Computed values

formula, theory, remark, electron barrier [eV], hole barrier [eV]
film of hexagonal Cr2AlC(0001) on cubic HfO2(111), r2SCAN+rVV10 with HSE06 band edges, this method failed a lab check: a barrier's change between two metals on one substrate, 1.64, 3.79
P-3m1 Ta2C(01-11) on F-43m BeTe(110), r2SCAN+rVV10 with HSE06 band edges, this method failed a lab check: a barrier's change between two metals on one substrate, 1.15, 1.23
film of bcc Nb(110) on perovskite CaSnO3(001), r2SCAN+rVV10 with HSE06 band edges, this method failed a lab check: a barrier's change between two metals on one substrate, 0.0380, 4.17
film of cubic ScAs(100) on tetragonal Cu2S(101), r2SCAN+rVV10 with HSE06 band edges, this method failed a lab check: a barrier's change between two metals on one substrate, 0.609, 0.708
"film of hexagonal Mo2GaC(0001) on tetragonal MgF2(101), lattice match 4", r2SCAN+rVV10 with HSE06 band edges, this method failed a lab check: a barrier's change between two metals on one substrate, 3.08, 6.55
film of fcc Ag(111) on trigonal Nd2O2S(0001), r2SCAN+rVV10 with HSE06 band edges, this method failed a lab check: a barrier's change between two metals on one substrate; 4f levels left out, 1.70, 2.19
film of cubic TiN(100) on cubic RbI(100), r2SCAN+rVV10 with HSE06 band edges, this method failed a lab check: a barrier's change between two metals on one substrate, 1.17, 3.43
film of AlB2-type YSi2(11-20) on scheelite-type HfGeO4(112), r2SCAN+rVV10 with HSE06 band edges, this method failed a lab check: a barrier's change between two metals on one substrate, 2.17, 4.07
film of fcc Au(111) on tetragonal RbAgO(101), r2SCAN+rVV10 with HSE06 band edges, this method failed a lab check: a barrier's change between two metals on one substrate, 1.47, 1.41
monolayer ZrS2 on Ag(100), r2SCAN+rVV10 with HSE06 band edges, "this method failed a lab check: a barrier's change between two contacts, against spectra", 0.304, 1.68
1L WSi2N4 contacted by Ta(100), r2SCAN+rVV10 with HSE06 band edges, "the sheet didn't stay whole; this method failed a lab check: a barrier's change between two contacts, against spectra", 0.732, 1.96
Ca–Ga2AsSb(110) interface, r2SCAN with HSE06 band edges, this method failed a lab check: a barrier's change between two contacts on one III–V crystal; this method failed a lab check: a barrier's change between two nitrides or other such compounds on Si or Ge, 0.0820, 0.330